First-principles data

Within r2SCAN, trigonal carborundum (P3m1) (for T = 300 K) is found to have a lattice thermal conductivity (kL) of 400 W/(m K), an isotopically pure lattice thermal conductivity of 450 W/(m K), a lattice contribution to the thermal conductivity with 100 nm grains of 93 W/(m K), a lattice contribution to the thermal diffusivity of 190 mm²/s, a volumetric heat capacity at constant volume of 2.14 MJ/(m³ K) and a heat-capacity-weighted anharmonic linewidth-to-frequency ratio in percent of 0.13. In the lab, SiC (phase not stated) shows a thermal conductivity of 4.9 W/(cm K) (300 K).
Within r2SCAN, triclinic Bi1 Ca1 O5 P1 (P1̄) (for T = 600 K) is found to have an a-axis lattice thermal conductivity of 1.6 W/(m K), a lattice thermal conductivity along the b axis of 1.4 W/(m K) and a lattice thermal conductivity along [001] of 1.6 W/(m K).
defect chalcopyrite CdAl₂Te₄ (for T = 600 K) was studied in r²SCAN+rVV10, where its lattice thermal conductivity (kL) equals 1.7 W/(m K), its isotopically pure lattice thermal conductivity equals 1.7 W/(m K), its lattice contribution to the thermal conductivity with 100 nm grains equals 1.2 W/(m K), its lattice contribution to the thermal diffusivity equals 1.4 mm²/s, its volumetric heat capacity at constant volume equals 1.26 MJ/(m³ K) and its heat-capacity-weighted anharmonic linewidth-to-frequency ratio in percent equals 2.2.
rhombohedral Cd1 Mg1 O2 (R3̄m) (for T = 600 K) was studied in r2SCAN, where its lattice thermal conductivity (kL) equals 4.1 W/(m K), its isotopically pure lattice thermal conductivity equals 4.2 W/(m K), its lattice contribution to the thermal conductivity with 100 nm grains equals 3.5 W/(m K), its lattice contribution to the thermal diffusivity equals 1.2 mm²/s, its volumetric heat capacity at constant volume equals 3.53 MJ/(m³ K) and its heat-capacity-weighted anharmonic linewidth-to-frequency ratio in percent equals 6.2.
Within r2SCAN, NaLiSe (Pnma) (at 300 K) is found to have a lattice thermal conductivity (kL) of 3.2 W/(m K), an isotopically pure lattice thermal conductivity of 3.3 W/(m K), a lattice contribution to the thermal conductivity with 100 nm grains of 2.6 W/(m K), a lattice contribution to the thermal diffusivity of 1.6 mm²/s, a volumetric heat capacity at constant volume of 1.95 MJ/(m³ K) and a heat-capacity-weighted anharmonic linewidth-to-frequency ratio in percent of 2.3.
Within r²SCAN+U+rVV10, trigonal Br6 Fe1 Ir1 (P3̄1c) (for T = 600 K) is found to have an a-axis lattice thermal conductivity of 1.7 W/(m K), a lattice thermal conductivity along the b axis of 1.7 W/(m K) and a lattice thermal conductivity along [001] of 0.39 W/(m K).
Within r²SCAN+U, perovskite scandium chromite (for T = 600 K) is found to have a lattice thermal conductivity (kL) of 3.3 W/(m K), an isotopically pure lattice thermal conductivity of 3.3 W/(m K), a lattice contribution to the thermal conductivity with 100 nm grains of 2.9 W/(m K), a lattice contribution to the thermal diffusivity of 0.86 mm²/s, a volumetric heat capacity at constant volume of 3.82 MJ/(m³ K) and a heat-capacity-weighted anharmonic linewidth-to-frequency ratio in percent of 5.0.
orthorhombic magnesium aluminum oxide (Cmcm) (for T = 600 K) was studied in r2SCAN, where its a-axis lattice thermal conductivity equals 9.4 W/(m K), its lattice thermal conductivity along the b axis equals 7.1 W/(m K) and its lattice thermal conductivity along [001] equals 6.3 W/(m K).
Within r²SCAN+U, orthorhombic iron(III) titanate (Cmcm) (for T = 300 K) is found to have a lattice thermal conductivity (kL) of 9.4 W/(m K), an isotopically pure lattice thermal conductivity of 9.5 W/(m K), a lattice contribution to the thermal conductivity with 100 nm grains of 5.4 W/(m K), a lattice contribution to the thermal diffusivity of 3.4 mm²/s, a volumetric heat capacity at constant volume of 2.74 MJ/(m³ K) and a heat-capacity-weighted anharmonic linewidth-to-frequency ratio in percent of 3.1.
monoclinic Ir4 Si5 (P2₁/m) (for T = 600 K) was studied in r2SCAN (remark: metallic, and in good metals electrons carry most of the heat; by r2SCAN, their part is 24 W/(m K) at 300 K; the lattice part leaves out scattering by electrons, so may be too high), where its a-axis lattice thermal conductivity equals 4.2 W/(m K), its lattice thermal conductivity along the b axis equals 3.5 W/(m K) and its lattice thermal conductivity along [001] equals 3.8 W/(m K).
Within r²SCAN+U, La4Co3MnO12 (P-1) (at 600 K) is found to have an a-axis lattice thermal conductivity of 2.5 W/(m K), a lattice thermal conductivity along the b axis of 2.3 W/(m K) and a lattice thermal conductivity along [001] of 2.0 W/(m K).
rhombohedral gallium(III) selenate (R3̄) (for T = 300 K) was studied in r2SCAN, where its a-axis lattice thermal conductivity equals 1.5 W/(m K), its lattice thermal conductivity along the b axis equals 1.5 W/(m K) and its lattice thermal conductivity along [001] equals 1.5 W/(m K).
Within r2SCAN, orthorhombic Ca1 Cu3 O4 (Cmmm) (for T = 300 K) is found to have a lattice thermal conductivity (kL) of 6.1 W/(m K), an isotopically pure lattice thermal conductivity of 6.1 W/(m K), a lattice contribution to the thermal conductivity with 100 nm grains of 4.9 W/(m K), a lattice contribution to the thermal diffusivity of 2.1 mm²/s, a volumetric heat capacity at constant volume of 2.83 MJ/(m³ K) and a heat-capacity-weighted anharmonic linewidth-to-frequency ratio in percent of 4.1.
tetragonal La2 Ni2 O5 (P4₂/m) (for T = 300 K) was studied in r²SCAN+U, where its a-axis lattice thermal conductivity equals 8.6 W/(m K), its lattice thermal conductivity along the b axis equals 8.6 W/(m K) and its lattice thermal conductivity along [001] equals 13 W/(m K).
trigonal Al3 O14 Si2 Sr3 Ta1 (P321) (for T = 600 K) was studied in r2SCAN, where its lattice thermal conductivity (kL) equals 1.7 W/(m K), its isotopically pure lattice thermal conductivity equals 1.7 W/(m K), its lattice contribution to the thermal conductivity with 100 nm grains equals 1.6 W/(m K), its lattice contribution to the thermal diffusivity equals 0.60 mm²/s, its volumetric heat capacity at constant volume equals 2.89 MJ/(m³ K) and its heat-capacity-weighted anharmonic linewidth-to-frequency ratio in percent equals 4.5.
raspite (lead(II) tungstate) (P2₁/c) (for T = 600 K) was studied in r2SCAN, where its lattice thermal conductivity (kL) equals 0.90 W/(m K), its isotopically pure lattice thermal conductivity equals 0.90 W/(m K), its lattice contribution to the thermal conductivity with 100 nm grains equals 0.87 W/(m K), its lattice contribution to the thermal diffusivity equals 0.36 mm²/s, its volumetric heat capacity at constant volume equals 2.53 MJ/(m³ K) and its heat-capacity-weighted anharmonic linewidth-to-frequency ratio in percent equals 7.9.